{"formula": "BaTeS₂", "sg": "P-42₁m", "xc": "PBEsol", "formation energy [eV/atom]": -1.15}
{"formula": "ordered GaTe₀.₅Se₀.₅", "sg": "P3m1", "xc": "PBE+D3(BJ)", "V/N [Å³ per atom]": 27.1}
{"formula": "BaCuO2", "sg": "Cmcm", "case": "(001) surface, 6.0 Å film", "xc": "r²SCAN", "mean NN distance [Å]": 2.062, "slab thickness between the outermost nuclei [Å]": 4.005, "closest atom–atom distance [Å]": 1.848}
{"formula": "HfSnS3Se", "case": "sheet", "xc": "rev-vdW-DF2", "remark": "doubtful", "electron work function [eV]": 6.42}